bare Cu(111), ordered monolayer of the carboxylic acid C12H25NO2 (R-COOH → RCOO* + ½ H2, R = 11-aminoundecyl), 4.55 molecules per nm², 1 per cell by r²SCAN+rVV10 on rev-vdW-DF2 geometries (remark: this kind of calculation missed its lab check; such changes were mostly too negative) => work function change upon coating -2.03 eV